Simulation summary

GFN1-xTB (tight binding) gives monoclinic Sn7Si5 (Cm) a volume of 28.1 Å³/atom.